Simulation summary

Task: estimate the SevenNet-0 (machine-learned potential) result for Sc3C2F [P-3m1].
Answer: lowest optical phonon frequency at Γ (imaginary shown as negative) -89.36 1/cm

Task: estimate the PET-MAD-S 1.6 (machine-learned potential) result for InCuLiS3 [No. 44].
Answer: lowest optical phonon frequency at Γ (imaginary shown as negative) -189.1 1/cm